Calculated properties

| crystal | symmetry | theory | result |
|---|---|---|---|
| Ag2GaAl | R3m | DFT (r2SCAN) | avg. Bader charge (Ag) -0.44 e; avg. Bader charge (Ga) 0.10 e; avg. Bader charge (Al) 0.78 e |
| Pd₂La₄O | I4/mmm | DFT (r2SCAN) | avg. Bader charge (La) 1.33 e; avg. Bader charge (Pd) -1.93 e; avg. Bader charge (O) -1.44 e |
| half-Heusler SnPtU | - | DFT (r2SCAN) | avg. Bader charge (U) 1.66 e; avg. Bader charge (Pt) -1.61 e; avg. Bader charge (Sn) -0.04 e |
| Fr2TmAgCl6 | Fm-3m | r2SCAN+rVV10 | avg. Bader charge (Fr) 0.89 e; avg. Bader charge (Ag) 0.65 e; avg. Bader charge (Tm) 2.11 e; avg. Bader charge (Cl) -0.76 e |